Task: estimate the DFT-PBEsol result for the neutral Al vacancy (VAl) (site 1 of 3) in Sr₂Zn₃InAl₄ [P4̄m2] (calculated in a cell of 30 atoms).
Answer: electronic density of states near the Fermi level (within about 0.4 eV) 0.385 states/eV per atom